Simulation summary

* cubic Mo3NZn2 (P4132, #213): hybrid DFT (HSE06) (remark: doubtful: it includes the strain energy of another functional's geometry) ΔEf -0.14 eV per atom
* monoclinic HgPb3Sn2Te6 (Pm, #6), neutral point defect V_{Sn} (site 1 of 2), 24-atom cell: MS-PBEl DOS near EF (about ±0.4 eV) 0.404 states/eV per atom
* Ag4Sn (I4/m), (110) surface, 9.2 Å film: hybrid DFT (HSE06) DOS near EF (about ±0.2 eV) 0.257 states/eV per atom
* monoclinic Cd2HgS3 (Cm, #8), point defect Se_{S} (site 2 of 6), 1 in 18: DFT-PBEsol theoretical largest energy gap near the Fermi level 0.476 eV, theoretical occupied-unoccupied gap 0.476 eV
* Sc4FeGa (C2/c), (001) surface, 10.6 Å film: DFT (r2SCAN) mean NN distance 2.541 angstrom, slab thickness between the outermost nuclei 10.01 angstrom, shortest interatomic distance 2.344 angstrom
* Cd3HgS2Se2 (R3m): r2SCAN+D4 electron band mass 0.08 m₀
* orthorhombic NbSn (Cmcm, #63), (001)-oriented surface, 11.1 Å film: hybrid DFT (HSE06) theoretical band gap 0.00 eV
* monoclinic BrI2La (P21/m, #11), (001)-oriented surface, 22.5 Å film: DFT (r2SCAN) valence band maximum below the vacuum level 6.78 eV